DFT results

With HSE06, we obtain for a (100)-oriented surface of BaZn$_2$AlGe (I4mm, #107) (6.7 Å film) (remark: doubtful: it includes the strain energy of another functional's geometry) an E$_{surf}$ of 0.83 J m-2.
With HSE06, we obtain for a (010)-oriented surface of Fr$_2$Zn$_2$Te$_3$ (C2/m, #12) (6.7 Å film) (remark: doubtful: the cell's symmetry or starting geometry may have kept it from a lower structure) an E$_{surf}$ of 0.14 J m-2.
Calculations on a (101)-oriented surface of gamma-ZrH (10.8 Å film) with LDA yield an E$_{surf}$ of 1.82 J m-2.
Calculations on the (10-10) surface of hcp Ba (P63/mmc) (7.5 Å film) with MACE-MPA-0 (machine-learned potential) yield an E$_{surf}$ of 0.25 J m-2.
With PBEsol, we obtain for the (111) surface of Rb2MnI6 (Fm-3m) (12.8 Å film) an E$_{surf}$ of 0.07 J m-2.
With LDA, we obtain for the (010) surface of IrPTe (Pca21) (12.1 Å film) (remark: doubtful: it includes the strain energy of another functional's geometry) an E$_{surf}$ of 1.11 J m-2.
Calculations on a (110)-oriented surface of MgHgTe$_2$ (I-42d, #122) (6.8 Å film) with PET-OMAD-S (machine-learned potential) yield an E$_{surf}$ of 0.26 J m-2.
With WC, we obtain for a (100)-oriented surface of CsNaSb (I4/mmm, #139) (10.9 Å film) (remark: doubtful: it includes the strain energy of another functional's geometry) an E$_{surf}$ of 0.29 J m-2.
Calculations on a (101)-oriented surface of MoIr$_5$Al$_4$ (P4/mmm, #123) (11.4 Å film) with PET-MAD-S 1.6 (machine-learned potential) yield an E$_{surf}$ of 2.87 J m-2.
With r²SCAN+SOC, we obtain for a (001)-oriented surface of Nb$_2$WMo$_6$ (C2/m, #12) (9.8 Å film) (remark: doubtful: it includes the strain energy of another functional's geometry) an E$_{surf}$ of 3.16 J m-2.
Calculations on a (101)-oriented surface of AuAg$_4$ (I4/mmm, #139) (8.5 Å film) with HSE06 (remark: doubtful: it includes the strain energy of another functional's geometry) yield an E$_{surf}$ of 0.93 J m-2.
With mBEEF, we obtain for a (110)-oriented surface of Sc$_5$ZrAu$_4$ (P4/mmm, #123) (9.3 Å film) (remark: doubtful: it includes the strain energy of another functional's geometry) an E$_{surf}$ of 1.18 J m-2.
Calculations on a (101)-oriented surface of Sr$_4$Mg$_5$La (P4/mmm, #123) (12.0 Å film) with PET-OMat-S (machine-learned potential) yield an E$_{surf}$ of 0.55 J m-2.
With r2SCAN, we obtain for a (110)-oriented surface of SrMg$_4$ (I4/m, #87) (10.2 Å film) an E$_{surf}$ of 0.70 J m-2.
With PBEsol, we obtain for a (100)-oriented surface of CoNbGe$_2$ (P4/nmm, #129) (3.7 Å film) an E$_{surf}$ of 1.79 J m-2.
Calculations on a (010)-oriented surface of Zr$_5$CN$_4$ (Immm, #71) (6.9 Å film) with HSE06 (remark: doubtful: it includes the strain energy of another functional's geometry) yield an E$_{surf}$ of 1.55 J m-2.